Simulation summary

According to r2SCAN, CsMnFe2F9 in Cmmm has a magnetic moment of 0.38 μB per atom. According to PBE, Cs₃VSe₄ in I4̄3m has a magnetic moment of 0.00 μB per atom. At the r2SCAN level, CuAlS2 in R3m shows a magnetic moment of 0.00 μB per atom. At the r2SCAN+rVV10 level, K₄WO₄Te in Cm shows a magnetic moment of 0.00 μB per atom. According to r2SCAN+D4, LiCuSbO₄ in C2/c has a magnetic moment of 0.00 μB per atom. According to r2SCAN+rVV10, InGeTe in R3̄m has a magnetic moment of 0.00 μB per atom. At the r2SCAN level, KBaNbO4 in P-1 shows a magnetic moment of 0.00 μB per atom. At the r2SCAN+rVV10 level, Cs2NaInI6 in Fm-3m shows a magnetic moment of 0.00 μB per atom. At the HSEsol level, MgAl₂Se₄ in P3m1 shows a magnetic moment of 0.00 μB per atom. At the r2SCAN level, CeB₂C₂ in P4/mbm shows a magnetic moment of 0.00 μB per atom. According to HSEsol, Li₅Te₂Cl in Imm2 has a magnetic moment of 0.00 μB per atom. According to r2SCAN, MnNiBeAl in F4̄3m has a magnetic moment of 0.98 μB per atom. At the r2SCAN+rVV10 level, CsSbB₂O₆ in Cc shows a magnetic moment of 0.00 μB per atom. At the r2SCANh level, Ca6N3IBr2 in P-3m1 shows a magnetic moment of 0.00 μB per atom. At the r2SCAN+rVV10 level, CsNiPdF₅ in Imma shows a magnetic moment of 0.00 μB per atom. According to r2SCAN+rVV10, KBiFe₂O₅ in Cmc2₁ has a magnetic moment of 0.00 μB per atom.